- CsYTe2 (space group R3m): PBEsol electron effective mass 0.47 electron masses